DFT results

| Compound | Symmetry | System | Functional | Remark | Result |
|---|---|---|---|---|---|
| tetragonal HfTa2Ru3 | P4/mmm | lattice fixed to that of HfZr2Ru3 | HISS | - | electronic density of states near the Fermi level (within about 0.2 eV) 0.829 states/eV per atom |
| orthorhombic W2Nb | Cmcm | under biaxial strain of -1.2% in the (100) plane | MS2 | - | electronic density of states near the Fermi level (within about 0.2 eV) 0.403 states/eV per atom |
| trigonal ScGe2InSe5 | P3m1 | - | HSE12s | - | electronic density of states near the Fermi level (within about 0.2 eV) 0.255 states/eV per atom |
| monoclinic WAs2 (tungsten diarsenide) | C2/m | [010] axis strained uniaxially by +2% | WC | - | electronic density of states near the Fermi level (within about 0.2 eV) 0.419 states/eV per atom |
| tetragonal Ag5Cu3 | P4/mmm | [110] axis strained uniaxially by -1.5% | r²SCAN | - | electronic density of states near the Fermi level (within about 0.2 eV) 0.260 states/eV per atom |
| cubic W3Zn | Pm-3n | - | WC | - | electronic density of states near the Fermi level (within about 0.2 eV) 0.419 states/eV per atom |
| tetragonal Fe6ZnSi | P4/mmm | - | HSE06 | - | electronic density of states near the Fermi level (within about 0.2 eV) 0.329 states/eV per atom; degree of spin polarisation around E_F -29.21 %; highest spin moment of any atom 3.032 μ_B |
| orthorhombic BaMgAg2Al | Imm2 | - | HSE06 | - | electronic density of states near the Fermi level (within about 0.2 eV) 0.491 states/eV per atom |
| Rb2In2PbSn | P4mm | +1.8% shear strain between [001] and [110] | WC | doubtful | electronic density of states near the Fermi level (within about 0.2 eV) 0.221 states/eV per atom |
| monoclinic Cu2VTeS3 | Cm | under biaxial strain of +0.75% in the (001) plane | HSE06+D3(BJ) | - | electronic density of states near the Fermi level (within about 0.2 eV) 0.337 states/eV per atom; energy difference ΔE with respect to the unstrained lattice 0.687 meV/atom; direction-averaged in-plane stress σ_ip (positive for tension) 0.705 GPa |
| orthorhombic Si2Te | Cmcm | at a pressure of 8 GPa | r2SCAN+rVV10 | - | electronic density of states near the Fermi level (within about 0.2 eV) 0.209 states/eV per atom |
| CaYCd2 | Fm-3m | - | HSE12s+SOC | - | electronic density of states near the Fermi level (within about 0.2 eV) 0.508 states/eV per atom; mean Fermi velocity ⟨v_F⟩ 6.971 10⁵ m/s |
| SiRu2O6 | P-31m | - | PBEsol+SOC | - | electronic density of states near the Fermi level (within about 0.2 eV) 0.671 states/eV per atom; highest spin moment of any atom 0.377 μ_B; magnitude of the largest atomic orbital magnetic moment 0.014 μ_B |
| orthorhombic NbZr2C | Cmcm | - | HSE12s | - | electronic density of states near the Fermi level (within about 0.2 eV) 0.715 states/eV per atom |
| L12 Ni3Ge | Pm-3m | under biaxial strain of -3% in the (111) plane | PBEsol | doubtful: the average over energy may be far from the value at the Fermi level itself, and can even change the other way | electronic density of states near the Fermi level (within about 0.2 eV) 0.550 states/eV per atom |
| tetragonal Ti5MoSb2 | P-4m2 | - | r²SCAN | - | electronic density of states near the Fermi level (within about 0.2 eV) 1.383 states/eV per atom |